Calculated properties

hydroxylated m-ZrO2(001) with 7.5 bridging OH/nm², band of the bend of OH bonded to two Zr (mixed with the antisymmetric Zr-O stretch of OH bonded to two Zr; the 3rd highest in wavenumber of 4 such; 4 modes per cell), 1.1 nm² cell / GGA-PBEsol (remark: such values missed their lab check in r2SCAN+rVV10; less sure, as it couples to atoms that were held) / harmonic wavenumber (intensity-weighted mean): 601 cm-1
hydroxylated monoclinic HfO2(-111), with 2.3 terminal OH and 2.3 bridging OH per nm², band of the bend of OH bonded to Hf and Zr (the higher in wavenumber of 2 such; one mode per cell) at the reacting site after the step O-H* + ZrCl4 → O-ZrCl3* + HCl, 1.3 nm² cell / GGA-PBEsol (remark: such values missed their lab check in r2SCAN+rVV10; the product may have lower forms) / harmonic wavenumber: 725 cm-1
β-Si3N4(0001) with surface densities of 6.0 nm⁻² for NH2 and 6.0 nm⁻² for NH, band of the antisymmetric N-H stretch of hydrogen-bonded NH2 bonded to Si (one mode per cell) at the reacting site after the step N-H* + Si(nPr)(OMe)3 → N-Si(nPr)(OMe)2* + MeOH, 1.5 nm² cell / GGA-PBEsol (remark: such values missed their lab check in r2SCAN+rVV10; the product may have lower forms) / harmonic wavenumber: 3474 cm-1
hydroxylated (101) face of α-cristobalite SiO2 with 4.9 OH nm⁻² present as single silanols, band of the symmetric C-H stretch of CH3 bonded to Si (3 modes per cell) at the reacting site before the step O-SiMe3* + ZnEt2 → O-ZnEt* + SiMe3Et (earlier: SiMe3(NMe2) binds at O-H and loses NMe2 as HNMe2), 1.6 nm² cell / r2SCAN+rVV10 (remark: such values missed their lab check in r2SCAN+rVV10) / harmonic wavenumber (intensity-weighted mean): 3008 cm-1 / anharmonic wavenumber (Morse estimate): 2882 cm-1 / harmonic wavenumber with D in place of H: 2162 cm-1
Si(100)-(2×1)-H phase with all dimers doubly occupied as H–Si–Si–H, band of the C-C stretch of CH2 bonded to C and Si (mixed with the C-C stretch of CH3 bonded to C; rock of CH3 bonded to C; the lower in wavenumber of 2 such; one mode per cell) at the reacting site after the step Si-H* + Si(nPr)Cl3 → Si-Si(nPr)Cl2* + HCl, 1.2 nm² cell / rev-vdW-DF2 (remark: the product may have lower forms) / harmonic wavenumber: 884 cm-1
rhombohedral LaAlO3 in R-3c, Sr_La–N_O complex, charge +2, C1 symmetry, further mode above the host's phonon bands: the 3rd highest of 3, largest on an O with 2 Al and 3 La as neighbours / r²SCAN / harmonic wavenumber: 830 cm-1
Si0.5Ge0.5(100) with OH on the Si atom and H on the Ge atom of every dimer, alternating sides along the row, band of the Si-O stretch of O bonded to Mo and Si (mixed with the Mo-O stretch of O bonded to Mo and Si; bend of GeH bonded to three Si; one mode per cell) at the reacting site after the step O-H* + MoO2Cl2 → O-MoO2Cl* + HCl, 1.2 nm² cell / rev-vdW-DF2 (remark: one random arrangement of the alloy; the product may have lower forms) / harmonic wavenumber: 490 cm-1
2H-WS2, Ta_W–N_S complex, 2H polytype, at the measured lattice, charge 0, Cs symmetry, local vibrational mode: the highest of 4 / RPBE / harmonic wavenumber: 614 cm-1
3C-SiC in F-43m, B on Si's site next to C on Si's site, 3C polytype, charge +1, Cs symmetry, local vibrational mode: the 4th highest of 6, mostly of atoms other than the defect's C and B, in a phonon gap / r²SCAN (remark: its lab check passed, but had no case like this; the structure may be metastable in r2SCAN) / harmonic wavenumber: 696 cm-1
amorphous InGaZnO4 surface carrying 6.9 × 10¹⁴ OH/cm², band of the bend of OH bonded to Ga (the higher in wavenumber of 2 such; one mode per cell) at the reacting site before the step O-ZrCl3* + H2O → O-ZrCl2(OH)* + HCl (earlier: ZrCl4 binds at O-H and loses Cl as HCl), 1.2 nm² cell / rev-vdW-DF2 (remark: such values missed their lab check in r2SCAN+rVV10; one small patch, and a learned potential made the glass; other bonds also changed, which the equation doesn't show) / harmonic wavenumber: 994 cm-1
cuprite Cu2O, H_i–Cl_O complex, charge -2, C1 symmetry, local vibrational mode: the 3rd highest of 3 / HSE06 at r2SCAN's lattice (remark: the structure may be metastable in r2SCAN) / harmonic wavenumber: 959 cm-1
hydroxylated α-Al2O3(0001), with 15.3 bridging OH per nm², band of the Mo-F stretch of F bonded to Mo (one mode per cell) at the reacting site after the step O-H* + (O)2MoF4* → (O)3MoF3* + HF (earlier: MoF6 binds at O-H and loses F as HF, then the grafted group loses F as HF to another O-H), 1.4 nm² cell / r2SCAN+rVV10 (remark: such values missed their lab check in r2SCAN+rVV10; the product may have lower forms; less sure, as it couples to atoms that were held) / harmonic wavenumber: 657 cm-1
2H-WSe2, N_Se–Cl_Se complex, 2H polytype, at the measured lattice, charge 0, C3v symmetry, local vibrational mode: the 3rd highest of 3, mostly of atoms other than the defect's N and Cl, in a phonon gap / GGA-PBEsol (remark: its lab check passed, but had no case like this) / harmonic wavenumber: 166 cm-1
GaAs, O_As–O_As complex, charge +2, C2v symmetry, local vibrational mode: the highest of 6, shared by the defect's O and O / HSE06 at r2SCAN's lattice / harmonic wavenumber (64-site cell, one k-point): 442 cm-1
clean (100) surface of copper, band of the Mo-O stretch of O bonded to Cu and Mo (one mode per cell) at the reacting site after the step MoO2Cl2 → MoO2Cl* + Cl*, 1.0 nm² cell / rev-vdW-DF2 (remark: such values missed their lab check in r2SCAN+rVV10; the product may have lower forms) / harmonic wavenumber: 834 cm-1
HfSiO4 in I41/amd, N on O's site next to Si on Hf's site, charge 0, Cs symmetry, local vibrational mode: the 2nd highest of 3, mostly of atoms other than the defect's Si and N, in a phonon gap / r²SCAN (remark: its lab check passed, but had no case like this; may depend on the cell's size and k-points) / harmonic wavenumber: 801 cm-1
Ir(111), with a quarter layer of O in fcc hollows (2×2), band of the C-H stretch of CH bonded to two C and Ir (the higher in wavenumber of 2 such; 4 modes per cell) at the reacting site after the step RuCp2 → Ru(C5H5)* + C5H5*, 1.0 nm² cell / r2SCAN+rVV10 (remark: such values missed their lab check in r2SCAN+rVV10; the product may have lower forms) / harmonic wavenumber (intensity-weighted mean): 3188 cm-1 / anharmonic wavenumber (Morse estimate): 3058 cm-1 / harmonic wavenumber with D in place of H: 2360 cm-1
hexagonal La2O3 in P-3m1, Si on La's site next to a vacancy of O, charge +3, at a 4-fold site of O, 6-fold site of O and a 4-fold site of O, C1 symmetry, local vibrational mode: the 3rd highest of 4, mainly a stretch of O-Si / PBEsol at r2SCAN's lattice (remark: its lab check passed, but had no case like this) / harmonic wavenumber: 757 cm-1
AlN, O_N–B_Al complex, charge -1, C1 but nearly Cs symmetry, local vibrational mode: the only one, in a phonon gap / HSE06 at r2SCAN's lattice (remark: its lab check passed, but had no case like this) / harmonic wavenumber: 611 cm-1
clean (110) surface of molybdenum, band of the symmetric Mo-C stretch of C bonded to three Mo and O (one mode per cell) at the reacting site after the step W(CO)6 → W(CO)5* + CO*, 1.1 nm² cell / rev-vdW-DF2 (remark: such values missed their lab check in r2SCAN+rVV10; the product may have lower forms) / harmonic wavenumber: 515 cm-1
cubic C in Fd-3m, C_i–Al_C complex, charge -2, Cs symmetry, local vibrational mode: the 3rd highest of 5 found about its light atoms, mostly of atoms other than the defect's C / r²SCAN (remark: the defect has a further local mode, which wasn't calculated) / harmonic wavenumber: 1500 cm-1
clean germanium (100) surface with p(2×2) dimer buckling, band of the Ge-Cl stretch of Cl bonded to Ge (2 modes per cell) at the reacting site after the step MoO2Cl* → MoO2* + Cl* (earlier: MoO2Cl2 dissociates at its bond to Cl), 1.3 nm² cell / r2SCAN+rVV10 (remark: the product may have lower forms) / harmonic wavenumber (intensity-weighted mean): 392 cm-1
bare Ru(0001), band of the skeletal bend at CH bonded to two C, Pt and Ru (mixed with the bend of CH bonded to two C, Pt and Ru; the higher in wavenumber of 2 such; one mode per cell) at the reacting site after the step Pt(MeCp)Me3 → C9H15Pt* + H* (Pt(MeCp)Me3 dissociates at a C-H bond of the ring's methyl), 1.0 nm² cell / rev-vdW-DF2 (remark: such values missed their lab check in r2SCAN+rVV10; the product may have lower forms) / harmonic wavenumber: 862 cm-1
β-Ga2O3 in C2/m, Si_Ga–Al_Ga complex, charge +1, at a 6-fold site of Ga and a 4-fold site of Ga, Cs symmetry, local vibrational mode: the 4th highest of 4, mostly of atoms other than the defect's Si and Al / r²SCAN (remark: its lab check passed, but had no case like this; may lie within the host's longitudinal optical band) / harmonic wavenumber: 825 cm-1
otherwise H-covered Si0.25Ge0.75(001)-2×1, band of the wag of BH2 bonded to two Si (one mode per cell) at the reacting site after the step B2H6(g) → BH3* + BH3(g) (at the two atoms of one dimer (bare Si and bare Si)), 2.5 nm² cell / r2SCAN+rVV10 (remark: the product may have lower forms) / harmonic wavenumber: 759 cm-1
hexagonal GeO2, H_i–Y_Ge complex, charge 0, C1 symmetry, local vibrational mode: the highest of 4, mainly a stretch of O-H / HSE06 at r2SCAN's lattice / harmonic wavenumber (72-site cell, one k-point): 3440 cm-1
wurtzite ZnO in P63mc, Ag on Zn's site next to N on O's site, charge -1, C3v symmetry, local vibrational mode: the only one, 2-fold degenerate / r²SCAN (remark: its lab check passed, but had no case like this) / harmonic wavenumber: 629 cm-1 / harmonic wavenumber (¹⁵N in place of ¹⁴N at the defect's N): 612 cm-1
bixbyite In2O3 in Ia-3, Mo on In's site next to interstitial O, charge 0, C1 symmetry, local vibrational mode: the 3rd highest of 6, mostly of atoms other than the defect's O / RPBE at r2SCAN's lattice (remark: its lab check passed, but had no case like this) / harmonic wavenumber: 671 cm-1
zinc-blende InP in F-43m, Be on In's site next to O on P's site, charge +2, Cs symmetry, local vibrational mode: the 3rd highest of 8 found about its light atoms, an asymmetric P-Be-P stretch / PBEsol at r2SCAN's lattice / harmonic wavenumber (64-site cell, one k-point): 577 cm-1
zinc-blende GaSb in F-43m, Be on Ga's site next to Te on Sb's site, charge 0, C3v symmetry, local vibrational mode: the highest of 2, 2-fold degenerate / r²SCAN / harmonic wavenumber: 445 cm-1 / harmonic wavenumber (64-site cell, one k-point): 451 cm-1
AlAs, V_As–C_As complex, charge +2, Cs symmetry, local vibrational mode: the 3rd highest of 8, mainly a stretch of Al-C / HSE06 at r2SCAN's lattice (remark: the structure may be metastable in r2SCAN) / harmonic wavenumber (64-site cell, one k-point): 570 cm-1
zinc-blende ZnS(110), with one H2S for each top Zn, a third of them split into SH and H, band of the Mo-S stretch of S bonded to Mo and Zn (one mode per cell) at the reacting site after the step S-H* + MoO2Cl2 → S-MoO2Cl* + HCl, 1.2 nm² cell / GGA-PBEsol (remark: the product may have lower forms) / harmonic wavenumber: 459 cm-1